DFT results

hexagonal Hf-Zr-Co-In compound Hf3Zr3CoIn2 (P-62m) / PBEsol / density of states within about 0.4 eV of the Fermi energy 1.036 states/eV per atom
CoPdO2 delafossite, Ca-on-Pd substitution (Ca_Pd), 1 out of 7 / LDA / ΔE_sub -2.9 eV
InGa3Se3S, Fe substituting for Ga (next to 1 In, 1 S and 2 Se) in a sheet, 1 in 12 / optPBE-vdW / total magnetization of the cell 3 μ_B / maximum site-projected spin moment 2.766 μ_B
tetragonal Nb-Ru compound Nb3Ru (P4/mmm), neutral antisite Ru on the Nb sublattice (Ru_Nb) (next to 4 Nb and 4 Ru), in the ruthenium-rich limit, using a cell of 32 atoms / PET-MAD-S 1.6 (machine-learned potential) / formation energy 0.2 eV
tetragonal Mg-In-Sn compound Mg9In2Sn (P4/mmm), Cd-on-Mg substitution (Cd_Mg) (site 1 of 4), 1 out of 36 / r2SCAN / ΔE_sub 0.2 eV
BaI2O6 (C2/c), S substituting for O (site 3 of 3), 1 in 24 / HSE06 / calculated maximum bandgap in the neighbourhood of the Fermi energy 4.074 eV / calculated ε(lowest unoccupied) − ε(highest occupied) 4.074 eV
Ir5Rh4 (Immm) / MACE-MPA-0 (machine-learned potential) / compression modulus 373 GPa
CdHg3Te4 (Pmn21) / PBEsol / formation energy per atom -0.2 eV atom⁻¹